DFT results

formula & case & functional & remark & solution energy (taking up hexagonal La2O3 and giving off monoclinic HfO2) [eV per La] \\
\hline
free-standing Hf$_{0.5}$Zr$_{0.5}$O$_2$ slab (parent phase: monoclinic P21/c, orientation: (111), cation layers: 6) & Hf–Zr alternating planes, no adsorbates, 2 La_Hf + 1 V_O / 49 Å², dopants in cation layer 2 counted from the surface & one-shot HSE06 on r²SCAN+rVV10 orbitals and geometries & not checked against measurements & 0.038 \\